Calculated properties

Mg3TiPt4 in P4/mmm / DFT-r2SCAN / μ0M 0.066 T / spin polarisation at the Fermi level 25 %
Sr2MgRh4Ga3 in P-4m2 / DFT-r2SCAN / shortest Rh–Ga distance 2.48 Å / shortest Mg–Rh distance 2.56 Å / shortest Sr–Rh distance 3.26 Å